bare Ru(0001) slab, C atom (in C5H5; bonded to H and 2 C, and to Ru of the surface; one of 4 alike) of the adsorbed product of the step RuCp2 → Ru(C5H5)* + C5H5*, areal coverage of 0.99 per square nanometer by r2SCAN ΔSCF on r2SCAN+rVV10 geometries (remark: its lab check passed, but had no case like this; the product may have lower forms) -> EB(C 1s) (EF = 0, calibrated to one experimental line) 284.00 eV
hydroxylated α-cristobalite SiO2(101) (single silanols, 4.9 OH/nm²), C atom (in C5MoO5; bonded to O and Mo; C-O 1.15 Å, C-Mo 1.96 Å) of the adsorbed product of the step Mo(CO)6 → Mo(CO)5* + CO, areal coverage of 0.61 per square nanometer by PBEsol ΔSCF on r2SCAN+rVV10 geometries (remark: its lab check passed, but had no case like this; the product may have lower forms) -> C 1s binding energy (referenced to the vacuum level of the adsorbate-free surface, calibrated to one measured line) 291.80 eV
Si(100)-(2×1), with one OH and one H on each dimer, and every OH on the same side of the row, C atom (in a molecule with no bond to the surface; bonded to 3 H and C; one of 2 alike) of intact adsorbed iPrOH, coverage 0.85 per nm² by r2SCAN ΔSCF on r2SCAN+rVV10 geometries -> C 1s binding energy (referenced to the vacuum level of the adsorbate-free surface, calibrated to one measured line) 289.37 eV